DFT results

The hydrogen interstitial (H_i) in Bi2O2Te (I4/mmm, tetragonal) was studied in a hydrogen-like model (on r²SCAN's band mass) (remark: a hydrogen-like estimate), where its donor CTL below the CB minimum equals 0.00 eV and its deepest defect transition level, from the nearer of the VBM and CBM equals 0.00 eV.
The zinc interstitial (Zn_i) in Sn3S4 (C2/m, monoclinic) was studied in a hydrogen-like model (on r²SCAN+rVV10's band mass) (remark: a hydrogen-like estimate), where its donor CTL below the CB minimum equals 0.00 eV and its deepest defect transition level, from the nearer of the VBM and CBM equals 0.01 eV.
Within r²SCAN, against HSE06's band edges, the magnesium interstitial (Mg_i) in La3GaO6 (Cmc21, orthorhombic) is found to have a donor CTL below the CB minimum of 1.72 eV and a deepest defect transition level, from the nearer of the VBM and CBM of 1.72 eV.
Within a hydrogen-like model (on r²SCAN+rVV10's band mass), interstitial Al in In2SnS (I-42d) (remark: a hydrogen-like estimate) is found to have a donor CTL below the CB minimum of 0.00 eV and a deepest defect transition level, from the nearer of the VBM and CBM of 0.02 eV.
Within r²SCAN, against HSE06's band edges, a lithium substitutional on magnesium (Li_Mg) in olivine-type Mg2GeS4 is found to have a donor CTL below the CB minimum of 2.63 eV, a deepest defect transition level, from the nearer of the VBM and CBM of 0.86 eV and a defect acceptor level above the valence band edge of 0.86 eV.
A phosphorus substitutional on selenium (P_Se) in ordered Hg0.25Zn0.75Se (Pmn21, orthorhombic) was studied in r²SCAN+rVV10, against HSE06's band edges, where its donor CTL below the CB minimum equals 1.43 eV, its defect acceptor level above the valence band edge equals 0.26 eV and its deepest defect transition level, from the nearer of the VBM and CBM equals 0.26 eV.
Within a hydrogen-like model (on r²SCAN+rVV10's band mass), the aluminum interstitial (Al_i) in Bi3O2S3 (I4/mmm, tetragonal) (remark: a hydrogen-like estimate) is found to have a donor CTL below the CB minimum of 0.00 eV.
Mn on In's site in In2Se5 (C2/m) was studied in r²SCAN+rVV10, against HSE06's band edges, where its donor CTL below the CB minimum equals 1.25 eV, its defect acceptor level above the valence band edge equals 0.28 eV and its deepest defect transition level, from the nearer of the VBM and CBM equals 0.28 eV.
Ge on Sc's site in Sc2S3 (Fddd) was studied in r²SCAN, against HSE06's band edges, where its donor CTL below the CB minimum equals 1.19 eV, its defect acceptor level above the valence band edge equals 0.92 eV and its deepest defect transition level, from the nearer of the VBM and CBM equals 0.92 eV.
Within r²SCAN, against HSE06's band edges, the copper interstitial (Cu_i) in La3YO6 (R-3, rhombohedral) is found to have a donor CTL below the CB minimum of 1.09 eV, a defect acceptor level above the valence band edge of 4.29 eV and a deepest defect transition level, from the nearer of the VBM and CBM of 1.27 eV.
Within r²SCAN+rVV10, against HSE06's band edges, the copper interstitial (Cu_i) in Ag2HgSiSe3S (Cm, monoclinic) is found to have a donor CTL below the CB minimum of 0.12 eV, a defect acceptor level above the valence band edge of 1.10 eV and a deepest defect transition level, from the nearer of the VBM and CBM of 0.12 eV.
The sodium interstitial (Na_i) in orthorhombic LaGaO3 (Pnma, orthorhombic) was studied in r²SCAN, against HSE06's band edges, where its donor CTL below the CB minimum equals 0.54 eV and its deepest defect transition level, from the nearer of the VBM and CBM equals 0.54 eV.